Calculated properties

compound; case; method; remark; result
gas-phase reaction AlMe2(OiPr) → AlMe2(OH) + propene; -; ωB97M(2)//PBE0-D3(BJ); not checked against measurements; reaction enthalpy at 298 K 59.0 kJ/mol
the gas-phase reaction Hf(MeCp)2Me(OMe) + NH3 → Hf(MeCp)2(NH2)(OMe) + CH4; -; r2SCAN-D4//PBE0-D3(BJ); not checked against measurements; reaction enthalpy at 298 K -95.2 kJ/mol
AlCl₃ + HI → AlCl₂I + HCl (gas-phase protonolysis); -; CCSD(T)//ωB97X-D3(BJ); -; reaction enthalpy at 298 K 10.7 kJ/mol
bimolecular gas-phase insertion step SiH₂ + MoOCl₄ → MoO(SiH₂Cl)Cl₃; -; PW6B95-D3(BJ)//ωB97X-D3(BJ); "the same calculation in ωB97M-V missed its lab check on transition metals' reaction enthalpies; a species has a lower, rearranged form"; reaction enthalpy at 298 K -296.0 kJ/mol
gas-phase reaction SiF3(OMe) → SiHF3 + HCHO; -; PBE0-D3(BJ); not checked against measurements; "reaction enthalpy at 298 K 204.8 kJ/mol; reaction entropy at 298 K and 1 bar 145 J/(mol K)"
gas-phase formation of In(SiCl₃)Cl₂ and HCl from InCl₃ and SiHCl₃ by silylation; -; r2SCAN-D4//ωB97X-D3(BJ); not checked against measurements; reaction enthalpy at 298 K 67.1 kJ/mol
the gas-phase reaction Ta(CH3O)5 → Ta(CH3O)3(HCHO) + CH3OH; -; r2SCAN-D4//PBE0-D3(BJ); not checked against measurements; reaction enthalpy at 298 K 190.9 kJ/mol
gas-phase reaction GaH2Me → GaH + CH4; -; ωB97M-V//PBE0-D3(BJ) in PySCF; not checked against measurements; reaction enthalpy at 298 K 51.0 kJ/mol
the gas-phase reaction AlCpI2 → AlCp + I2; -; ωB97M(2)//PBE0-D3(BJ); not checked against measurements; reaction enthalpy at 298 K 298.8 kJ/mol
gas-phase reaction Rh(acac)3 → Rh(acac)2(CH3) + CH3C(O)CHCO; acac: acetylacetonate; PBE0-D3(BJ); not checked against measurements; "reaction enthalpy at 298 K 202.4 kJ/mol; reaction entropy at 298 K and 1 bar 231 J/(mol K)"
the gas-phase protolysis Al(CH3)3 + CH3CH(CH3)OH → Al(CH3CH(CH3)O)(CH3)2 + CH4; -; CCSD(T)//ωB97X-D3(BJ); -; reaction enthalpy at 298 K -149.2 kJ/mol
gas-phase protolysis Si(CH3)3(N(CH3)2) + HI → SiI(CH3)2(N(CH3)2) + CH4; -; PW6B95-D3(BJ)//ωB97X-D3(BJ); -; reaction enthalpy at 298 K -113.7 kJ/mol
gas-phase reaction Si(OEt)4 + NH3 → Si(NH2)(OEt)3 + EtOH; -; ωB97M-V//PBE0-D3(BJ); not checked against measurements; "reaction enthalpy at 298 K 51.6 kJ/mol; Gibbs energy of reaction at 298 K and 1 bar 36 kJ/mol; Gibbs energy of reaction at 500 K and 1 bar 23 kJ/mol; Gibbs energy of reaction at 700 K and 1 bar 10 kJ/mol"
the gas-phase reaction TiF4 + H2S → TiF3(SH) + HF; -; ωB97M-V//PBE0-D3(BJ); not checked against measurements; "reaction enthalpy at 298 K 88.3 kJ/mol; Gibbs energy of reaction at 298 K and 1 bar 83 kJ/mol; Gibbs energy of reaction at 500 K and 1 bar 80 kJ/mol; Gibbs energy of reaction at 700 K and 1 bar 76 kJ/mol"
gas-phase formation of SiHCl₂SiHCl₂ and HCl from SiHCl₃ and SiH₂Cl₂ by silylation; -; PBE0-D3(BJ)//ωB97X-D3(BJ); not checked against measurements; reaction enthalpy at 298 K 88.6 kJ/mol
gas-phase reaction Zn(OMe)2 + HF → ZnF(OMe) + MeOH; -; ωB97M-V//PBE0-D3(BJ); not checked against measurements; "reaction enthalpy at 298 K -38.3 kJ/mol; Gibbs energy of reaction at 298 K and 1 bar -43 kJ/mol; Gibbs energy of reaction at 500 K and 1 bar -47 kJ/mol; Gibbs energy of reaction at 700 K and 1 bar -52 kJ/mol"
gas-phase reaction Ru(CH2CHCHCH2)(PhEt) → Ru(PhEt) + CH2CHCHCH2; PhEt: ethylbenzene; ωB97M(2)//PBE0-D3(BJ); "not checked against measurements; far from the other functionals"; reaction enthalpy at 298 K 400.3 kJ/mol
the gas-phase reaction WOI → WI + O; -; rev-vdW-DF2//PBE0-D3(BJ); not checked against measurements; reaction enthalpy at 298 K 776.0 kJ/mol
gas-phase exchange reaction of (TMEDA)NiCl₂ with AlH₃ yielding (TMEDA)NiHCl and AlH₂Cl; tmeda: tetramethylethylenediamine; PBE0-D3(BJ)//ωB97X-D3(BJ); "not checked against measurements; a ground state's spin is unsure"; reaction enthalpy at 298 K 6.6 kJ/mol
gas-phase reaction CH3CH2OH + SiCl(OSiH3)3 → HCl + Si(OSiH3)3(OCH2CH3); "second reactant: a molecular model of a chloride; surface modeled: silica"; PBE0-D3(BJ)//ωB97X-D3(BJ); not checked against measurements; reaction enthalpy at 298 K -15.3 kJ/mol
gas-phase reaction SnH3(NEt2) → SnH2 + HNEt2; -; PBE0-D3(BJ); not checked against measurements; "reaction enthalpy at 298 K 63.4 kJ/mol; reaction entropy at 298 K and 1 bar 153 J/(mol K)"
gas-phase silylation Pt(acac)2 + Si2H6 → Pt(SiH3)(acac) + SiH3OC(CH3)(CHC(CH3)(O)); acac: acetylacetonate; r2SCAN-D4//ωB97X-D3(BJ); "not checked against measurements; a species has a lower, rearranged form"; reaction enthalpy at 298 K 78.7 kJ/mol
gas-phase reaction Mo(MeCp)(CO)(NO) + B(OH)(OSiH3)2 → MoH(OB(OSiH3)2)(MeCp)(CO)(NO); "second reactant: a molecular model of boron's hydroxyl; surface modeled: silica"; PW6B95-D3(BJ)//ωB97X-D3(BJ); not checked against measurements; reaction enthalpy at 298 K -108.6 kJ/mol
gas-phase abstraction Si(CH3)3(N(CH3)2) + H → Si(CH2)(CH3)2(N(CH3)2) + H2; -; PW6B95-D3(BJ)//ωB97X-D3(BJ); -; reaction enthalpy at 298 K -11.0 kJ/mol
gas-phase reaction MoO2Br2 + HOSiH2OSiH2OH → MoO2(OSiH2OSiH2OH)Br + HBr; "second reactant: a molecular model of a pair of neighbouring silanols; surface modeled: silica"; CCSD(T)//ωB97X-D3(BJ); "not checked against measurements; the new group bends back onto the metal, which a surface may not allow"; reaction enthalpy at 298 K -9.0 kJ/mol
gas-phase reaction Ru(chd)(CO)2 + SiH3OH → RuH(OSiH3)(chd)(CO)2; "second reactant: a molecular model of a lone silanol, in its smallest model; surface modeled: silica; chd: 1,3-cyclohexadiene"; r2SCAN-D4//ωB97X-D3(BJ); "not checked against measurements; the path may end in a higher isomer of the product"; reaction enthalpy at 298 K -19.2 kJ/mol
gas-phase reaction GeH3(NEtMe) → GeH4 + MeN=CHMe; -; r2SCAN-D4//PBE0-D3(BJ); not checked against measurements; reaction enthalpy at 298 K 63.4 kJ/mol
gas-phase reaction Sc(Me-amd)Cp2 → Sc(CH3)Cp2 + CH3NCNCH3; Me-amd: N,N'-dimethylacetamidinate; ωB97M(2)//PBE0-D3(BJ); not checked against measurements; reaction enthalpy at 298 K 303.8 kJ/mol
gas-phase reaction Ga(dmap)3 + H2O → Ga(OH)(dmap)2 + Hdmap; dmap: 1-dimethylamino-2-propoxo; ωB97M-V//PBE0-D3(BJ); not checked against measurements; "reaction enthalpy at 298 K 1.7 kJ/mol; Gibbs energy of reaction at 298 K and 1 bar -16 kJ/mol; Gibbs energy of reaction at 500 K and 1 bar -30 kJ/mol; Gibbs energy of reaction at 700 K and 1 bar -44 kJ/mol"
the gas-phase reaction BCl2(StBu) → BCl2(SH) + Me2C=CH2; -; r2SCAN-D4//PBE0-D3(BJ); not checked against measurements; reaction enthalpy at 298 K 77.5 kJ/mol
gas-phase reaction HfCl3(OEt) → HfCl3(OH) + C2H4; -; r2SCAN-D4//PBE0-D3(BJ); not checked against measurements; reaction enthalpy at 298 K 77.6 kJ/mol
gas-phase reaction AlHCl2 → AlCl + HCl; -; ωB97M(2)//PBE0-D3(BJ); the same calculation in ωB97M-V missed its lab check; reaction enthalpy at 298 K 206.2 kJ/mol